First-principles data

threefold-coordinated Si with back bonds to one Ge, one O and one Si near the interface of HfO2/SiO2 on Si-strained Si0.5Ge0.5(001), 0.7 Å into the Si0.5Ge0.5 from interface 1, the upper (001) face of Si0.5Ge0.5 against SiO2, total charge 0, reaction: among the atoms of Si• + H2S, a step that breaks Ge-Si, Hf-S and S-H and forms Si-H and Si-S
functional: r2SCAN+rVV10
remark: one path at one site in one model; a more direct path may be much lower; not checked against measurements
ΔE_TS vs. DB⁰ + H2S(g): 0.56 eV